DFT results

Crystal  Space group  Method  Result
Ca2Rh2InSn3  Cm  r2SCAN  average Bader volume of Ca 14.2 Å³; average Bader volume of Rh 23.6 Å³; average Bader volume of In 24.3 Å³; average Bader volume of Sn 26.0 Å³
Hf2Co3Ir  R-3m  r2SCAN  average Bader volume of Hf 13.5 Å³; average Bader volume of Co 13.0 Å³; average Bader volume of Ir 21.6 Å³
Sr2Ge2Sb  P4/mbm  r2SCAN+rVV10  average Bader volume of Sr 19.9 Å³; average Bader volume of Ge 30.1 Å³; average Bader volume of Sb 38.2 Å³
europium(II) iodide  P21/c  r2SCAN+rVV10  average Bader volume of Eu 22.4 Å³; average Bader volume of I 48.5 Å³
Ba3NpF10  Cmcm  r2SCAN+U  average Bader volume of Ba 23.8 Å³; average Bader volume of Np 15.1 Å³; average Bader volume of F 14.7 Å³
HfTiPt2  Amm2  r2SCAN  average Bader volume of Hf 12.7 Å³; average Bader volume of Ti 10.1 Å³; average Bader volume of Pt 23.6 Å³
In3GaO6  Cmc21  r2SCAN  average Bader volume of In 11.8 Å³; average Bader volume of Ga 9.1 Å³; average Bader volume of O 12.8 Å³
Cs2Na2P2Se6  C2/m  r2SCAN+rVV10  average Bader volume of Cs 38.6 Å³; average Bader volume of Na 10.9 Å³; average Bader volume of P 15.0 Å³; average Bader volume of Se 40.2 Å³
Ru2TiGa  P4/mmm  r2SCAN  average Bader volume of Ru 17.4 Å³; average Bader volume of Ti 8.9 Å³; average Bader volume of Ga 11.7 Å³
K2BiNpS4  P2/m  r2SCAN+rVV10  average Bader volume of K 20.9 Å³; average Bader volume of Bi 22.4 Å³; average Bader volume of Np 21.4 Å³; average Bader volume of S 32.6 Å³
C2H13B11KNO  C2/m  r2SCAN+rVV10  average Bader volume of K 21.0 Å³; average Bader volume of B 6.2 Å³; average Bader volume of C 7.9 Å³; average Bader volume of O 17.2 Å³; average Bader volume of N 14.5 Å³; average Bader volume of H 10.2 Å³
Ba5Ga4  C2/m  r2SCAN  average Bader volume of Ba 33.6 Å³; average Bader volume of Ga 37.2 Å³
ThCr2Si2-type BaNi2As2  -  r2SCAN  average Bader volume of Ba 26.1 Å³; average Bader volume of Ni 13.5 Å³; average Bader volume of As 23.6 Å³
Rb2LiEuBr6  Fm-3m  r2SCAN+rVV10  average Bader volume of Rb 31.5 Å³; average Bader volume of Li 3.7 Å³; average Bader volume of Eu 17.4 Å³; average Bader volume of Br 40.6 Å³
Ag2NiPdF6  P-1  r2SCAN+U  average Bader volume of Ag 18.5 Å³; average Bader volume of Ni 8.6 Å³; average Bader volume of Pd 16.2 Å³; average Bader volume of F 12.0 Å³
monoclinic tantalum trisulfide  -  r2SCAN+rVV10  average Bader volume of Ta 11.6 Å³; average Bader volume of S 21.1 Å³